First-principles data

Within HSE06+D3, K5SbSe4 [#36] is found to have a net magnetization of 0.0 μB/atom.
Lu2GeO5 [Pnnm] was studied in HSE06 hybrid DFT, where its net magnetization equals 0.0 μB/atom.